DFT results

Compound & System & Theory & Remark & Result \\
\hline
amorphous InGaZnO4 & O atom (bonded to 1 In, 1 Ga and 1 Zn; 2.74 Å from the defect) at an O vacancy (charge 0; the missing O was bonded to 2 In and 1 Zn; nearest metals In at 1.8 Å, In at 1.8 Å, Zn at 2.9 Å, Zn at 3.4 Å and Ga at 3.6 Å) & DFT (r2SCAN) & such values missed their lab check; a learned potential made the glass & C_Q (e²qQ/h) of ¹⁷O -3.53 MHz; asymmetry parameter of the nuclear quadrupole interaction 0.73 \\
amorphous mixed oxide of indium, gallium and zinc in the atomic proportions 4:2:3 & O atom (bonded to 2 In and 1 Ga; 3.00 Å from the defect) at interstitial H (charge +1; as a hydroxyl; nearest metals In at 2.7 Å, Ga at 2.7 Å, In at 2.8 Å, In at 2.8 Å and Ga at 3.2 Å) & LAK on r2SCAN geometries & such values missed their lab check; a learned potential made the glass & C_Q (e²qQ/h) of ¹⁷O 4.34 MHz \\